Simulation summary

Within HSE06, Ba1 Ga1 Rh2 in R-3m is found to have a formation enthalpy of -0.58 eV/atom.
C1 N5 V6 in P-3m1 was studied in PET-OMat-S (machine-learned potential), where its formation enthalpy equals -0.95 eV/atom.
Within optB88-vdW, Ga1 S2 Sb1 in P2/c (remark: doubtful: it includes the strain energy of another functional's geometry) is found to have a formation enthalpy of -0.49 eV/atom.
As1 Rh1 Ti1 in F-43m was studied in r2SCAN, where its formation enthalpy equals -1.02 eV/atom.
Within PBEsol, Ca5 Mg1 S1 Se5 in Cm is found to have a formation enthalpy of -1.93 eV/atom.
Within MACE-MPA-0 (machine-learned potential), Cd3 Mg1 S2 Se2 in R3m is found to have a formation enthalpy of -0.80 eV/atom.
Within r2SCAN+SOC, Al8 Y1 Zr3 in R3m is found to have a formation enthalpy of -0.59 eV/atom.
ScTiRh4Ge4 in Cmmm was studied in PET-OMAD-S (machine-learned potential), where its formation enthalpy equals -0.65 eV/atom.
Ge1 Si1 in I212121 was studied in HSE06 (remark: doubtful: it includes the strain energy of another functional's geometry), where its formation enthalpy equals 0.01 eV/atom.
Within PBEsol, C1 N2 Zn1 in I-42d is found to have a formation enthalpy of -0.09 eV/atom.
Ag1 Ca1 Sn3 in I4mm was studied in PET-OMat-S (machine-learned potential), where its formation enthalpy equals -0.22 eV/atom.
Ti2Sn in P63/mmc was studied in PBEsol, where its formation enthalpy equals -0.41 eV/atom.
Within PBEsol+D3(BJ), B1 Ba1 K1 O3 in C2/m (remark: doubtful: it includes the strain energy of another functional's geometry) is found to have a formation enthalpy of -2.60 eV/atom.
Ge5 Se5 Sn1 Te1 in P3m1 was studied in PBEsol, where its formation enthalpy equals -0.25 eV/atom.
As2 N1 Sr4 in I4/mmm was studied in PET-OMat-S (machine-learned potential), where its formation enthalpy equals -0.92 eV/atom.
Within PET-OMat-S (machine-learned potential), C2 N2 S2 Zn1 in C2/m (remark: doubtful: it includes the strain energy of another functional's geometry) is found to have a formation enthalpy of 0.01 eV/atom.